Computed values

MnAuCs2Br6 (I4/mmm) | DFT (LDA) | calculated highest occupied to lowest unoccupied eigenvalue gap: 0.493 eV
Al2Ru (I4/mmm), Pd incorporated on the Al sublattice, Pd doping level: 10% | DFT-r2SCAN | calculated highest occupied to lowest unoccupied eigenvalue gap: 0.000 eV
Al7As2Sb5 (R3m), Pb incorporated on the Al sublattice (site 3 of 7), 1 out of 21 | optB86b-vdW | calculated highest occupied to lowest unoccupied eigenvalue gap: 0.000 eV
ZnSr2Si2O7 (P-42_1m), B incorporated on the Si sublattice, 1 out of 8 | DD-r2SCANH | calculated highest occupied to lowest unoccupied eigenvalue gap: 4.846 eV | M_tot per cell: 1 μB | largest atomic spin magnetic moment: 0.658 μB
HfVBr6 (P-31m), S substituting for Br, 1 in 18 | HSE06+D3(BJ) | calculated highest occupied to lowest unoccupied eigenvalue gap: 2.041 eV | M_tot per cell: 8 μB | largest atomic spin magnetic moment: 2.590 μB
M-carbon (C), neutral lattice vacancy (site 4 of 4), cell size N_atoms = 32 | PBEsol0 | calculated highest occupied to lowest unoccupied eigenvalue gap: 2.205 eV | M_tot per cell: 2 μB | largest atomic spin magnetic moment: 0.442 μB
CuSrNaF6 (P312), neutral native Sr interstitial, cell size N_atoms = 27 | DFT-HSE06 | calculated highest occupied to lowest unoccupied eigenvalue gap: 2.820 eV | M_tot per cell: 4 μB | largest atomic spin magnetic moment: 1.221 μB
wadsleyite (Mg2SiO4), Bi incorporated on the Mg sublattice (site 1 of 3), 1 out of 8 | GW (G0W0 from r2SCAN) | calculated highest occupied to lowest unoccupied eigenvalue gap: 2.701 eV
Li2CsH3O3 (P2_1/m), P incorporated on the O sublattice (site 2 of 3), P doping level: 16.7% | DD-RSH-CAM | calculated highest occupied to lowest unoccupied eigenvalue gap: 3.481 eV | M_tot per cell: 1 μB | largest atomic spin magnetic moment: 0.115 μB
In4P3Sb (Amm2) | vdW-DF | calculated highest occupied to lowest unoccupied eigenvalue gap: 0.000 eV
Al5P2Sb3 (R3m), neutral missing P atom (site 2 of 2), cell size N_atoms = 70 | DFT (LDA) | calculated highest occupied to lowest unoccupied eigenvalue gap: 0.000 eV
TlNaFr2Cl6 (Fm-3m), Br incorporated on the Cl sublattice, Br doping level: 16.7% | DFT-r2SCAN | calculated highest occupied to lowest unoccupied eigenvalue gap: 1.949 eV
MgCrO4 (C2/m), N substituting for O (site 3 of 5), 1 in 32 | DFT-PBEsol | calculated highest occupied to lowest unoccupied eigenvalue gap: 0.674 eV
Pb6Sn2Se7Te (Pm), neutral Sn interstitial, 32-atom cell | DFT-PBEsol | calculated highest occupied to lowest unoccupied eigenvalue gap: 0.000 eV
Ga5In2As5Sb2 (Cm) | DFT-HSE06 | calculated highest occupied to lowest unoccupied eigenvalue gap: 0.105 eV
B2 CoSc, Al incorporated on the Co sublattice, 1 out of 16 | DFT-HSE06 (remark: doubtful: the moment doesn't fit the electron count, so bands are partly filled on this k-mesh) | calculated highest occupied to lowest unoccupied eigenvalue gap: 0.000 eV | M_tot per cell: 5.75 μB | largest atomic spin magnetic moment: 1.537 μB